Simulation summary

Task: estimate the r2SCAN ΔSCF on r2SCAN+rVV10 geometries result for a C atom (in C4H11O2Si; bonded to 2 H, C and Si) of the adsorbed product of the step O-Si(nPr)(OMe)2* + H2O → O-Si(nPr)(OH)(OMe)* + MeOH (earlier: Si(nPr)(OMe)3 binds at O-H and loses OMe as MeOH) on OH-terminated amorphous SiO2 (4.1 OH nm⁻²) (adsorption density 0.69 nm⁻²) (remark: not checked against measurements; one small patch, and a learned potential made the glass; the surface is metastable, as it has a lower form; the product may have lower forms).
Answer: core-level C 1s binding-energy shift (relative to C bonded to 2 H, C and Si in gaseous Si(nPr)(OMe)3) -0.15 eV, initial-state part of the C 1s shift (relative to C bonded to 2 H, C and Si in gaseous Si(nPr)(OMe)3) 0.38 eV and final-state (screening) part of the C 1s shift (relative to C bonded to 2 H, C and Si in gaseous Si(nPr)(OMe)3) -0.53 eV